r2SCAN+rVV10 gives Al5AgTe2Se6 (C2) a density of 4.41 g/cm³, an energy above competing phases of 36 meV/atom and a cohesive energy of 3.87 eV/atom.

DFT-r2SCAN gives Ir3Th4 (I-43d) a net magnetic moment of 0.00 μB/atom.